First-principles data

HSE06+D3 gives Cs4Na3SrSbTe3 (space group C2/m) an average volume per atom of 39.1 Å3/atom.

r2SCAN+U+rVV10 gives Hg2Co12Si16O41Cl8 (space group Cm) an average volume per atom of 13.6 Å3/atom.